Simulation summary

Crystal & Symmetry & Case & Theory & Remark & Result \\
\hline
orthorhombic AlNiO4Sc & Imma & neutral Ni vacancy (V_Ni), periodic cell with 28 atoms & DFT-LDA & not the ground state & net spin magnetisation per cell 4.001 μ_B; largest on-site spin moment 1.405 μ_B \\
Tl2TiFCl4 & P4/mmm & Se substituting for Cl, 1 in 16 & r²SCAN & - & net spin magnetisation per cell 3 μ_B; largest on-site spin moment 0.738 μ_B \\
MgPdCuO4 & Imma & neutral Cu vacancy, 28-atom cell & r²SCAN & doubtful: the moment doesn't fit the electron count, so bands are partly filled on this k-mesh & net spin magnetisation per cell 1.5 μ_B; largest on-site spin moment 0.745 μ_B \\
trigonal Cl6LiRbTe & P312 & neutral interstitial Rb (Rb_i), periodic cell with 27 atoms & r²SCAN & - & net spin magnetisation per cell 1 μ_B; largest on-site spin moment 0.143 μ_B \\
tetragonal Ba2CrO6Zr & I4/mmm & neutral interstitial Cr (Cr_i), periodic cell with 30 atoms & HSE & - & net spin magnetisation per cell 12 μ_B; largest on-site spin moment 3.053 μ_B \\
CoAl2S4 & I41/amd & P substituting for S, 1 in 16 & r²SCAN & not the ground state; doubtful: the moment doesn't fit the electron count, so bands are partly filled on this k-mesh & net spin magnetisation per cell 11.23 μ_B; largest on-site spin moment 2.423 μ_B \\
wolframite-type InO4V & P2/c & Cu dopant on an In site (Cu_In), substitution level 1/4 & r²SCAN & - & net spin magnetisation per cell 2 μ_B; largest on-site spin moment 0.943 μ_B \\
rhombohedral double perovskite Ba2BiO6Ta & - & Lu dopant on a Ta site (Lu_Ta), substitution level 1/4 & HSE03 & doubtful & net spin magnetisation per cell 0.250 μ_B; largest on-site spin moment 0.029 μ_B \\
trigonal GaIn2N3 & P31m & neutral In vacancy (V_In) (site 2 of 2), periodic cell with 36 atoms & PBEsol+D3 & doubtful: the moment doesn't fit the electron count, so bands are partly filled on this k-mesh & net spin magnetisation per cell 2.861 μ_B; largest on-site spin moment 0.234 μ_B \\
NiAs-type MgTe & P63/mmc & Ge substituting for Te, 4.17% Ge & r²SCAN & - & net spin magnetisation per cell 2 μ_B \\
rhombohedral CoF6Sn & R-3 & Cu dopant on a Co site (Cu_Co), substitution level 1/4 & mTASK & - & net spin magnetisation per cell 10 μ_B; largest on-site spin moment 2.877 μ_B \\
B-O5Ta2 & - & Ce dopant on a Ta site (Ce_Ta), substitution level 1/12 & GGA-PBEsol & doubtful & net spin magnetisation per cell 0.606 μ_B; largest on-site spin moment 0.066 μ_B \\
hexagonal AgNiO2 & P6_3/mmc & Mg dopant on an Ag site (Mg_Ag), substitution level 1/8 & HSE12 & - & net spin magnetisation per cell 9 μ_B; largest on-site spin moment 1.635 μ_B \\
TlI-type BrTl & - & neutral Br vacancy (V_Br), periodic cell with 24 atoms & DFT-LDA & doubtful & net spin magnetisation per cell 0.109 μ_B; largest on-site spin moment 0.006 μ_B \\
tetragonal PbTiO3 & P4mm & Ta substituting for Pb, 1 in 8 & OFR2 & doubtful & net spin magnetisation per cell 0.111 μ_B; largest on-site spin moment 0.016 μ_B \\
CuGaBr4 & I-4 & Sn substituting for Ga, 12.5% Sn & GGA-PBEsol & - & net spin magnetisation per cell 1 μ_B; largest on-site spin moment 0.148 μ_B \\
tetragonal Cl4Cs2F2Ge & I4/mmm & Al dopant on a Ge site (Al_Ge), substitution level 1/4 & r²SCAN+rVV10 & doubtful & net spin magnetisation per cell 0.500 μ_B; largest on-site spin moment 0.053 μ_B \\
monoclinic O5Ti2V & C2/c & neutral interstitial O (O_i), periodic cell with 32 atoms & r²SCAN+D3(BJ) & - & net spin magnetisation per cell 10 μ_B; largest on-site spin moment 1.849 μ_B \\
monoclinic BeTe2Zn & Cm & In dopant on a Zn site (In_Zn) (site 2 of 2), substitution level 1/8 & DFT-LDA & doubtful & net spin magnetisation per cell 0.319 μ_B; largest on-site spin moment 0.050 μ_B \\
Fe3Al & Fm-3m & Zn substituting for Fe (next to 8 Fe), 1 in 24 & BEEF-vdW & doubtful & net spin magnetisation per cell 47.09 μ_B \\
wolframite-type GaO4Ta & P2/c & Pt dopant on a Ga site (Pt_Ga), doped with 12.5% platinum & optB88-vdW & - & net spin magnetisation per cell 1 μ_B; largest on-site spin moment 0.519 μ_B \\
monoclinic AsH2MnO5 & C2/c & neutral H vacancy (V_H), periodic cell with 36 atoms & GGA-PBEsol & not the ground state & net spin magnetisation per cell 15 μ_B; largest on-site spin moment 3.288 μ_B \\
CsAcSSe & R3m & neutral H interstitial, 28-atom cell & GGA-PBEsol & doubtful & net spin magnetisation per cell 1 μ_B \\
beta-CCuNS & P6_3mc & Ge dopant on a S site (Ge_S), substitution level 1/8 & DD-r²SCANH & doubtful & net spin magnetisation per cell 0.500 μ_B; largest on-site spin moment 0.141 μ_B \\